Computed values

Compound  Case  Method  Elastic strain energy [meV atom⁻¹]  Uniaxial stress (+ tensile, − compressive) [GPa]
beta-NaFeO2-type ZnGeN2  ε = +2.25% along [100], all other strain components zero  SevenNet-l3i5+D3(BJ) (machine-learned potential)  5.329  6.525